DFT results

Formula, System, Method, Remark, Result
unfunctionalized a-InGaZnO4, "reaction GaMe3 → GaMe2* + Me* (dissociative adsorption), 1.16 nm² supercell", r2SCAN+rVV10, one patch of a glass that a learned potential made, "d_Ga–O (newly formed bond, final state) 2.06 angstrom; d_C–Zn (newly formed bond, final state) 1.98 angstrom"
amorphous Al2O3 with 7.2 OH per nm², "reaction GaMe3 → GaMe2* + Me* (GaMe3 = trimethylgallium), 1.11 nm² cell", r2SCAN+rVV10, one patch of a glass that a learned potential made; other bonds change too; the slab has a lower form, "r(Ga–O) for the bond formed, product structure 1.96 angstrom; r(C–Al) for the bond formed, product structure 2.00 angstrom"